Simulation summary

compound	functional	thermodynamic trap depth for the first electron [eV]	optical trap depth E_opt for the first electron [eV]	effective correlation energy U_eff [eV]	binding energy (BE) [eV]
threefold vacancy beside Ti in HfO2 at Δμ(O) = −2 eV	r²SCAN (Freysoldt)	1.84	2.87	0.376	0.436